Q: What does RPBE on r2SCAN geometries give for vacancy-mediated potassium diffusion in dititanium nitride in P4₂/mnm, #136 (substituting for Ti, as a complex with a vacant Ti site) (remark: not checked against measurements; activation energies built on it missed their lab check)?
A: The diffusion barrier along [001] is 2.92 eV, the upper bound on the migration barrier for three-dimensional diffusion is 3.43 eV and the energy of the highest solute–vacancy exchange transition state above the lowest-energy solute–vacancy pair is 2.92 eV.

Task: estimate the DFT-r2SCAN result for rhenium hopping between interstitial positions in hafnium carbide in Fm3̄m, #225 (remark: not checked against measurements).
Answer: migration energy for three-dimensional diffusion 0.56 eV and highest saddle-point energy along the Re diffusion path relative to bulk Re 10.60 eV

Task: estimate the DFT-r2SCAN result for magnesium hopping between interstitial positions in zirconium diboride in P6/mmm, #191 (remark: not checked against measurements).
Answer: activation energy for migration within the (001) plane 2.53 eV, migration energy for three-dimensional diffusion 3.22 eV, energy of the true interstitial relative to the lowest-energy configuration, in which it occupies a host site 1.93 eV and direct interstitial hopping barrier (no intermediate substitutional configuration) 0.60 eV

Task: estimate the optB86b-vdW on r2SCAN geometries result for Os migration by the vacancy mechanism in TiN in Fm-3m (on N's site, paired with a vacancy of N) (remark: not checked against measurements; activation energies built on it missed their lab check).
Answer: migration energy for three-dimensional diffusion 2.54 eV and energy of the highest solute–vacancy exchange transition state above the lowest-energy solute–vacancy pair 0.61 eV

Q: What does RPBE on r2SCAN geometries give for vacancy-mediated vanadium diffusion in AlSc in Pm3̄m, #221 (substituting for Sc, as a complex with a vacant Sc site) (remark: not checked against measurements; the whole cell distorts, so it may depend on the cell's size; an upper bound; activation energies built on it missed their lab check)?
A: The migration energy for three-dimensional diffusion is 1.33 eV and the energy of the highest solute–vacancy exchange transition state above the lowest-energy solute–vacancy pair is 1.32 eV.

Task: estimate the HSE06 on r2SCAN geometries result for nickel hopping between interstitial positions in niobium carbide in Fm3̄m, #225 (remark: not checked against measurements; a hybrid on so coarse a k-mesh is unreliable in a metal).
Answer: migration energy for three-dimensional diffusion 2.55 eV

Task: estimate the DD-PBE0 result for diffusion of the pair of substitutional La and a vacancy on Hf sites in bulk monoclinic HfO2 (charge state q = -5) (remark: the same calculation in r2SCAN missed its lab check; no finite-size charge correction).
Answer: E_m 3.53 eV

Task: estimate the PBEsol on r2SCAN geometries result for vacancy-mediated iridium diffusion in molybdenum disilicide in I4/mmm, #139 (substituting for Mo, as a complex with a vacant Mo site) (remark: not checked against measurements; an upper bound; activation energies built on it missed their lab check).
Answer: activation energy for migration within the (001) plane 6.15 eV, upper bound on the migration barrier for three-dimensional diffusion 9.35 eV and energy of the highest solute–vacancy exchange transition state above the lowest-energy solute–vacancy pair 4.44 eV

Q: What does PBEsol on r2SCAN geometries give for Mo migration by the vacancy mechanism in Mo3Si in Pm-3n (self-diffusion) (remark: not checked against measurements; an upper bound; activation energies built on it missed their lab check)?
A: The migration energy for three-dimensional diffusion is 3.20 eV.

Q: What does optB86b-vdW on r2SCAN geometries give for Ni migration by the vacancy mechanism in RuTi in Pm-3m (on Ru's site, paired with a vacancy of Ru) (remark: not checked against measurements; an upper bound; activation energies built on it missed their lab check)?
A: The migration energy for three-dimensional diffusion is 3.86 eV and the energy of the highest solute–vacancy exchange transition state above the lowest-energy solute–vacancy pair is 3.20 eV.

Q: What does optB86b-vdW on r2SCAN geometries give for vacancy-mediated scandium diffusion in rhenium in P6₃/mmc, #194 (substituting for Re, as a complex with a vacant Re site) (remark: not checked against measurements)?
A: The activation energy for migration within the (001) plane is 1.67 eV, the upper bound on the migration barrier for three-dimensional diffusion is 1.79 eV, the energy of the highest solute–vacancy exchange transition state above the lowest-energy solute–vacancy pair is 0.12 eV and the impurity–vacancy binding energy (positive if attractive) is 0.50 eV.

Q: What does DFT-PBEsol give for Si migration by the vacancy mechanism in Ni in Fm-3m (path: the lowest for long-range travel, on Ni's site, paired with a vacancy of Ni)?
A: The migration energy is 1.07 eV.

Task: estimate the RPBE result for diffusion of the pair of substitutional Mo and a vacancy on Al sites along the Σ3 (112)[1-10] symmetric tilt grain boundary in L12 Al3Sc (remark: not checked against measurements).
Answer: diffusion barrier along [11̄0] 2.35 eV, diffusion barrier along [111̄] 2.34 eV, lowest-direction migration energy relative to bulk 0.43 eV and migration barrier in the easiest direction minus the bulk's, plus the segregation energy -0.63 eV

Task: estimate the RPBE on r2SCAN geometries result for vacancy-mediated iron diffusion in tantalum in Im3̄m, #229 (substituting for Ta, as a complex with a vacant Ta site) (remark: not checked against measurements).
Answer: migration energy for three-dimensional diffusion 1.38 eV, energy of the highest solute–vacancy exchange transition state above the lowest-energy solute–vacancy pair 1.38 eV and impurity–vacancy binding energy (positive if attractive) 0.35 eV

Q: What does PBEsol on r2SCAN geometries give for aluminum vacancy diffusion in niobium trialuminide in I4/mmm, #139 (self-diffusion) (remark: not checked against measurements; activation energies built on it missed their lab check)?
A: The activation energy for migration within the (001) plane is 0.87 eV and the upper bound on the migration barrier for three-dimensional diffusion is 1.20 eV.

Task: estimate the DFT-r2SCAN result for diffusion of the pair of substitutional C and a vacancy on Si sites along the Σ5 (310)[001] symmetric tilt grain boundary in fluorite CoSi2 (remark: not checked against measurements; a path might leave an antisite behind; not relaxed in its magnetic state; a lower path may exist).
Answer: diffusion barrier along [001] 2.25 eV, lowest-direction migration energy relative to bulk 0.72 eV and migration barrier in the easiest direction minus the bulk's, plus the segregation energy -2.20 eV

Task: estimate the optB86b-vdW on r2SCAN geometries result for Ir migration by the vacancy mechanism in Ag in Fm-3m (on Ag's site, paired with a vacancy of Ag) (remark: not checked against measurements).
Answer: migration energy for three-dimensional diffusion 1.46 eV, energy of the highest solute–vacancy exchange transition state above the lowest-energy solute–vacancy pair 1.46 eV and impurity–vacancy binding energy (positive if attractive) 0.03 eV

Task: estimate the PBEsol on r2SCAN geometries result for vacancy-mediated beryllium diffusion in Al₃Ru₂ in I4/mmm, #139 (substituting for Al, as a complex with a vacant Al site) (remark: not checked against measurements; activation energies built on it missed their lab check).
Answer: activation energy for migration within the (001) plane 0.92 eV, upper bound on the migration barrier for three-dimensional diffusion 3.54 eV and energy of the highest solute–vacancy exchange transition state above the lowest-energy solute–vacancy pair 0.92 eV

Q: What does DFT-r2SCAN give for Li migration by the interstitial mechanism in TaB2 in P6/mmm (remark: not checked against measurements; the ideal crystal is unstable in this method)?
A: The activation energy for migration within the (001) plane is 1.27 eV, the migration energy for three-dimensional diffusion is 2.00 eV, the highest saddle-point energy along the Li diffusion path relative to bulk Li is 7.16 eV, the energy of the true interstitial relative to the lowest-energy configuration, in which it occupies a host site is 0.89 eV and the direct interstitial hopping barrier (no intermediate substitutional configuration) is 0.38 eV.

Task: estimate the PBEsol on r2SCAN geometries result for antimony hopping between interstitial positions in diniobium nitride in P3̄1m, #162 (remark: not checked against measurements; a lower, disordered structure isn't counted).
Answer: activation energy for migration within the (001) plane 0.66 eV, migration energy for three-dimensional diffusion 2.08 eV, highest saddle-point energy along the Sb diffusion path relative to bulk Sb 8.79 eV, energy of the true interstitial relative to the lowest-energy configuration, in which it occupies a host site 0.17 eV and direct interstitial hopping barrier (no intermediate substitutional configuration) 0.49 eV

Q: What does DFT-r2SCAN give for rhodium vacancy diffusion in rhodium aluminide in Pm3̄m, #221 (self-diffusion) (remark: not checked against measurements; activation energies built on it missed their lab check)?
A: The migration energy for three-dimensional diffusion is 3.57 eV.

Q: What does DFT-PBEsol give for diffusion of the F interstitial or interstitialcy along the (11-22) twin boundary in WC-type TaN (remark: not checked against measurements)?
A: The diffusion barrier along [11̄00] is 3.56 eV, the diffusion barrier along [112̄3̄] is 0.32 eV, the lowest-direction migration energy relative to bulk is -2.95 eV and the migration barrier in the easiest direction minus the bulk's, plus the segregation energy is -7.62 eV.

Task: estimate the optB86b-vdW on r2SCAN geometries result for vacancy-mediated calcium diffusion in hafnium nitride in Fm3̄m, #225 (substituting for Hf, as a complex with a vacant Hf site) (remark: not checked against measurements; activation energies built on it missed their lab check).
Answer: migration energy for three-dimensional diffusion 4.79 eV and energy of the highest solute–vacancy exchange transition state above the lowest-energy solute–vacancy pair 3.65 eV

Q: What does optB86b-vdW on r2SCAN geometries give for Rh migration by the interstitial mechanism in ZrN in Fm-3m (remark: not checked against measurements)?
A: The migration energy for three-dimensional diffusion is 0.48 eV, the highest saddle-point energy along the Rh diffusion path relative to bulk Rh is 8.38 eV, the energy of the true interstitial relative to the lowest-energy configuration, in which it occupies a host site is 0.30 eV and the direct interstitial hopping barrier (no intermediate substitutional configuration) is 0.18 eV.

Task: estimate the optB86b-vdW on r2SCAN geometries result for sodium hopping between interstitial positions in palladium silicide in P6̄2m, #189 (remark: not checked against measurements).
Answer: diffusion barrier along [001] 2.50 eV and highest saddle-point energy along the Na diffusion path relative to bulk Na 3.76 eV

Task: estimate the optB86b-vdW on r2SCAN geometries result for Mn migration by the interstitial mechanism in TiTaN2 in I41/amd (an ordered alloy) (remark: not checked against measurements).
Answer: diffusion barrier along [100] 0.64 eV, migration energy for three-dimensional diffusion 0.69 eV and highest saddle-point energy along the Mn diffusion path relative to bulk Mn 6.29 eV

Q: What does PBEsol on r2SCAN geometries give for vacancy-mediated aluminum diffusion in titanium disilicide in Cmcm, #63 (substituting for Si, with an Si vacancy partner, cell setting a < c < b) (remark: not checked against measurements; activation energies built on it missed their lab check)?
A: The diffusion barrier along [100] is 0.61 eV, the upper bound on the migration barrier within the (010) plane is 0.63 eV, the upper bound on the migration barrier for three-dimensional diffusion is 1.92 eV and the energy of the highest solute–vacancy exchange transition state above the lowest-energy solute–vacancy pair is 0.36 eV.

Q: What does DFT-r2SCAN give for vacancy-mediated antimony diffusion in AlOs in Pm3̄m, #221 (substituting for Al, as a complex with a vacant Al site) (remark: not checked against measurements; an upper bound; activation energies built on it missed their lab check)?
A: The migration energy for three-dimensional diffusion is 4.21 eV and the energy of the highest solute–vacancy exchange transition state above the lowest-energy solute–vacancy pair is 4.02 eV.

Q: What does PBEsol on r2SCAN geometries give for Os migration by the interstitial mechanism in RhSi in Pnma (axes b < a < c) (remark: not checked against measurements)?
A: The diffusion barrier along [010] is 1.60 eV, the activation energy for migration within the (001) plane is 2.72 eV, the migration energy for three-dimensional diffusion is 2.70 eV, the highest saddle-point energy along the Os diffusion path relative to bulk Os is 5.32 eV, the energy of the true interstitial relative to the lowest-energy configuration, in which it occupies a host site is 0.64 eV and the direct interstitial hopping barrier (no intermediate substitutional configuration) is 1.84 eV.

Task: estimate the PBEsol on r2SCAN geometries result for vacancy-mediated sodium diffusion in purple plague in Fm3̄m, #225 (substituting for Al, as a complex with a vacant Al site) (remark: not checked against measurements; activation energies built on it missed their lab check).
Answer: migration energy for three-dimensional diffusion 0.99 eV and energy of the highest solute–vacancy exchange transition state above the lowest-energy solute–vacancy pair 0.08 eV

Q: What does RPBE on r2SCAN geometries give for manganese hopping between interstitial positions in AlNTi₂ in P6₃/mmc, #194 (remark: not checked against measurements)?
A: The activation energy for migration within the (001) plane is 0.21 eV and the highest saddle-point energy along the Mn diffusion path relative to bulk Mn is 2.54 eV.

Task: estimate the RPBE on r2SCAN geometries result for vacancy-mediated osmium diffusion in hafnium in P6₃/mmc, #194 (substituting for Hf, as a complex with a vacant Hf site) (remark: not checked against measurements).
Answer: activation energy for migration within the (001) plane 0.93 eV, upper bound on the migration barrier for three-dimensional diffusion 1.09 eV, energy of the highest solute–vacancy exchange transition state above the lowest-energy solute–vacancy pair 0.93 eV and impurity–vacancy binding energy (positive if attractive) 0.17 eV